DFT results

crystal & space group & theory & result \\
\hline
Bi$_{2}$In$_{3}$Sr$_{2}$ & #12 & r²SCAN+rVV10 & absorption cross section per particle volume (C$_{abs}$/V) for a small sphere immersed in water, 400 to 700 nm 14 μm²/μm³; absorption cross section per particle volume (C$_{abs}$/V) for a small sphere immersed in water, 700 to 1350 nm 4.9 μm²/μm³ \\
Fe$_{3}$Ba$_{2}$HP$_{6}$O$_{22}$ & #2 & r²SCAN+U & zz component of the Ba electric-field-gradient tensor in its principal axis system 8.85 ×10²¹ V/m²; electric field gradient asymmetry η at the barium nucleus 0.49; absolute value of eQV_zz/h at the barium nucleus 50.5 MHz; highest Ba NQR frequency 26.3 MHz; zz component of the H electric-field-gradient tensor in its principal axis system -0.57 ×10²¹ V/m²; electric field gradient asymmetry η at the hydrogen nucleus 0.92 \\
Cu$_{3}$Se$_{2}$ & #155 & HSE06 & maximum absolute site-projected moment within Se spheres 0.16 μB; maximum absolute site-projected moment within Cu spheres 0.14 μB \\
BiPd$_{12}$Ca$_{3}$ & #123 & r2SCAN & interband ε$_{2}$ at 0.5 eV 67; interband ε$_{2}$ at 0.75 eV 41; interband ε$_{2}$ at 1 eV 31; interband ε$_{2}$ at 1.25 eV 26; interband ε$_{2}$ at 1.5 eV 24; interband ε$_{2}$ at 2 eV 22 \\
AuPd$_{2}$Mo & #166 & r2SCAN & ⟨q$_{Bader}$⟩(Mo) 0.58 e; ⟨q$_{Bader}$⟩(Pd) -0.23 e; ⟨q$_{Bader}$⟩(Au) -0.11 e \\
Sc4PS3 & Pm-3m & r2SCAN & elastic stiffness constant C$_{11}$ 252 GPa; elastic stiffness constant C$_{12}$ 33.9 GPa; elastic stiffness constant C$_{44}$ 48.0 GPa \\
ZnKSb & #194 & r²SCAN+rVV10 & absolute value of eQV_zz/h at the zinc nucleus 33.2 MHz; highest Zn NQR frequency 9.95 MHz; zz component of the Sb electric-field-gradient tensor in its principal axis system -11.3 ×10²¹ V/m²; electric field gradient asymmetry η at the antimony nucleus 0.00; absolute value of eQV_zz/h at the antimony nucleus 148 MHz; highest Sb NQR frequency 44.3 MHz \\
ZnPt$_{12}$Hf$_{3}$ & #123 & r2SCAN & absorption cross section per particle volume (C$_{abs}$/V) for a small sphere immersed in water, 400 to 700 nm 7.9 μm²/μm³; absorption cross section per particle volume (C$_{abs}$/V) for a small sphere immersed in water, 700 to 1350 nm 2.6 μm²/μm³ \\